{"compound": "beta-SiC", "system": "Sc replacing Si, 3C polytype, charge 0, spin 1/2, about C3v symmetry, nucleus: Si with 4 C at 1.87 to 1.88 Å, 1.87 Å from the atom with the most spin, mean of 3 alike", "method": "r²SCAN on HSE06 geometries", "atomic spin population (Voronoi partitioning) [electrons]": 0.000}
{"compound": "m-HfO₂", "system": "Y–Cu defect pair (Y_Hf–Cuᵢ), charge -1, spin 1/2, about C1 symmetry, nucleus: Y with 7 O at 2.17 to 2.33 Å, part of the defect, 3.39 Å from the atom with the most spin", "method": "DD-PBE0 on HSE06 geometries", "remark": "this charge is never the stable one", "atomic spin population (Voronoi partitioning) [electrons]": 0.000}